Task: estimate the HSE06@PBE result for Al$_3$PAs$_2$ (P3m1, No. 156) (+1.5% (0001) biaxial strain, out-of-plane dimension fixed).
Answer: calculated smallest direct gap 2.749 eV

Q: What does HSE06@PBE give for ordered AlP$_{0.25}$As$_{0.5}$Sb$_{0.25}$ (Pmm2, No. 25) (uniaxial strain ∥ [100]: +0.8%)?
A: The calculated smallest direct gap is 1.425 eV.